{"compound": "Ba2MgIrO6", "space_group": "Fm-3m", "method": "PBE", "remark": "not the ground state", "energy of formation [eV/atom]": -2.05}
{"compound": "WMoSe4", "space_group": "P-6m2", "method": "rev-vdW-DF2", "volume [Å³/atom]": 20.6}